Computed values

DFT-HSE06 predicts that C on P's site in CdSbP in C2 has a transition level above valence band (0/-1) of 0.00 eV and a transition level below conduction band (0/-1) of 0.71 eV.
DFT-HSE06 predicts that a substitutional sulfur impurity at the oxygen site in SbP5O14 in Pnma, #62 (Wyckoff 8d, x = 0.01, y = 0.63, z = 0.16) has a transition level above valence band (+2/+1) of 0.99 eV, a transition level below conduction band (+2/+1) of 5.33 eV, a transition level above valence band (+1/0) of 1.04 eV and a transition level below conduction band (+1/0) of 5.28 eV.